| Compound | Space group | System | Theory | Remark | Result | experiment |
|---|---|---|---|---|---|---|
| Ti2Ir2ZnSn2 | I-42d | - | an independent-particle absorption spectrum (r2SCAN, shifted to HSE06's gap) | by direct transitions alone, 0.13 eV above the indirect gap | E(α = 1 μm⁻¹) 1.36 eV | - |
| YNiAsH | P3m1 | - | DFT (r2SCAN) | - | density 6.66 g/cm3; E_hull (compound itself excluded from the hull) -40 meV atom⁻¹; energy of cohesion 4.49 eV per atom; density of states at the Fermi level 0.23 per eV per atom | - |
| aluminum nitride | - | - | the Bethe-Salpeter equation (on r2SCAN's bands) | - | first bright exciton's total oscillator strength 0.84 per nm³; lowest singlet exciton binding energy from the Bethe–Salpeter equation 0.219 eV; energy of the first bright exciton relative to the lowest singlet exciton 0.000 meV | exciton binding energy 48 meV |
| WReO₆ | Fm3̄m | - | PBEsol, Reuss's bound at 300 K | - | Reuss-averaged bulk modulus at room temperature (PBEsol) 248.4 GPa | - |
| ZrCuSnSb | P4/nmm | - | DFT (PBEsol) | - | ρ(300 K) 34 μΩ cm | - |
| NaPaXe2Br6 | Fm-3m | - | DFT (r2SCAN) | - | optical dielectric constant calculated with r2SCAN 3.13 | - |
| CuHg₂AlTe₄ | I4̄2m | - | hybrid DFT (HSE06) | - | computed E_g^dir 0.96 eV; density 6.66 g/cm3 | - |
| BaMnZnP₂ | I4̄m2 | - | DFT (r2SCAN) | - | density 4.98 g/cm3; E_hull (compound itself excluded from the hull) 17 meV atom⁻¹; energy of cohesion 3.63 eV per atom | - |
| Cs₂MgH₄ | I4/mmm | - | r2SCAN+rVV10 | - | density 3.70 g/cm3; E_hull (compound itself excluded from the hull) 0 meV atom⁻¹; energy of cohesion 2.18 eV per atom | - |
| zinc monoarsenide | F4̄3m | - | r2SCAN+rVV10 | - | minimum plasma energy over polarizations 6.40 eV; integrated solar absorptance A_sol of an optically flat surface 25 %; Q_LSP (−ε′/ε″) at 633 nm 2.67; reflectance (633 nm) 82 %; light transmittance τ_v of a layer of thickness 10 nm under daylight illumination 66 %; reflectance difference between polarizations at 633 nm 0 points | - |
| antimony(III) oxychloride | P2₁/c | - | hybrid DFT (HSE06) | - | computed electronic band gap 3.6 eV | - |
| Li3PtH3 | P4/mmm | - | DFT (PBEsol) | - | ρ(300 K) 10 μΩ cm | - |
| TlGeI₂Cl | Pc | - | r2SCAN with spin-orbit coupling | - | α_R (CBM, r2SCAN) 1.22 eV Å; uniaxial spin fraction at the CB edge (r2SCAN) 99 %; overall weight of one spin axis in the CB-edge spin texture with the r2SCAN meta-GGA 97 %; valley splitting energy at the top of the valence band with the r2SCAN meta-GGA 0.000 meV | - |
| Rh₄Zn₂TlSn | P4/mmm | - | DFT (r2SCAN) | - | V/N 15 Å³ per atom | - |
| HoCuS₂ | P3m1 | temperature: 300, carriers: holes, doping: 19 | DFT (r2SCAN) | - | hole drift mobility along the second-best axis at room temperature from AMSET 54 cm² V⁻¹ s⁻¹; relative contribution of polar optical phonons to hole scattering in the pure crystal at room temperature 96 %; AMSET carrier mobility at a p-type doping level of 10¹⁹ cm⁻³ and T = 300 K 54 cm² V⁻¹ s⁻¹; AMSET electrical conductivity at room temperature for a hole concentration of 10¹⁹ cm⁻³ 86 S/cm; maximum p-type thermoelectric figure of merit at room temperature (assumed κ_L) 0.40; hole deformation potential 1.0 eV | - |
| LiNb(BO3)2 | R-3 | temperature: 300, grain: 20 | Boltzmann equation in PET-MAD, on a structure that the potential relaxed and DFT didn't | - | average phonon broadening relative to mode frequency at room temperature from the BTE with a machine-learning force field 17.9 % | - |